| compound | space group | method | net magnetic moment μ [μB/atom] |
|---|---|---|---|
| calcium tin fluoride (Ca3SnF2) | Pnma | r2SCAN | 0.00 |